Computed values

Crystal	Symmetry	System	Method	Remark	Result
PbGe₃Se₄	I4/mmm	-	r2SCAN meta-GGA	doubtful: it includes the strain energy of another functional's geometry	formation energy from the elements -0.22 eV/atom
Sn2HfGeN4	Cm	-	DFT (PBEsol)	doubtful	formation energy from the elements -0.45 eV/atom
VWN₂	P6̄m2	(112̄0) slab, 8.5 Å thick	DFT (PBE)	-	average distance from each atom to its closest neighbor 2.051 Å; distance between the top and bottom atomic planes of the slab 6.874 Å; shortest nearest-neighbor distance 1.954 Å
Ti4Pt4SiGe3	P-43m	-	DFT (PBEsol)	doubtful	average electronic part of the relative permittivity 18.93; n_avg (long-wavelength limit, mean over directions) 4.350
KNaTaAsO6	F-43m	-	DFT (PBE)	-	D_calc 6.003 g/cm3; average distance from each atom to its closest neighbor 2.047 Å; lattice constant a 7.709 Å; average distance between Na and its 3 nearest neighbours 2.726 Å; average distance between K and its 3 nearest neighbours 2.726 Å
Hf₃CoPd₂Ge₃	Amm2	(010) slab, 5.9 Å thick	DFT (PBE)	-	electron work function 3.64 eV
NbMo2	P-3m1	neutral Nb-on-Mo antisite, 27-atom cell, Nb-rich	SevenNet-l3i5 (machine-learned potential)	-	defect formation energy -0.32 eV
vacancy-ordered double perovskite cesium platinum iodide	-	(111) slab, 6.5 Å thick	DFT (PBEsol)	-	surface energy 0.07 J/m^2